DFT results

formula & space group & system & theory & remark & surface energy [J/m2] \\
\hline
tetragonal K2MgH4 & I4/mmm & (100) surface plane, d_slab = 10.0 Å & optB88-vdW & - & 0.50 \\
trigonal LaAuAsH & P3m1 & (11-20) surface plane, d_slab = 10.8 Å & DFT-HSE06 & doubtful: it includes the strain energy of another functional's geometry & 0.70 \\
tetragonal ScCuOS & P4/nmm & (100) surface plane, d_slab = 7.2 Å & DFT-r2SCAN & doubtful: the cells may differ in a second way, such as a distortion that only some of them made, so their differences needn't come from the stated change & 0.79 \\
monoclinic TaMo & C2/m & (100) surface plane, d_slab = 4.0 Å & PET-MAD-S 1.6 (machine-learned potential) & - & 3.00 \\
tetragonal WFe2Al & P4/mmm & (110) surface plane, d_slab = 16.1 Å & SevenNet-0 (machine-learned potential) & - & 2.14 \\
Ni3Te2Se4 & C2/m & (110) surface, 7.2 Å film & HSEsol & doubtful: it includes the strain energy of another functional's geometry & 0.79 \\
TaCo2B4 & Immm & (001) surface, 6.2 Å film & DFT (LDA) & doubtful: it includes the strain energy of another functional's geometry & 3.06 \\
hexagonal Sc4SnC2Se & P-6m2 & (11-20) surface plane, d_slab = 8.5 Å & PET-MAD-S 1.6 (machine-learned potential) & - & 1.57 \\
hexagonal PbSe (lead selenide) & P63/mmc & (10-10) surface plane, d_slab = 7.3 Å & DFT-r2SCAN & - & 0.27 \\
monoclinic YHOSe & P21/m & (100) surface plane, d_slab = 10.3 Å & DFT-HSE06 & - & 0.47 \\
tetragonal BaPt4Si4 & I4/m & (001) surface plane, d_slab = 4.6 Å & MACE-MPA-0 (machine-learned potential) & - & 0.89 \\
Zr6Ru5Pd & Immm & (001) surface, 20.7 Å film & DFT-HSE06 & doubtful: it includes the strain energy of another functional's geometry & 2.16 \\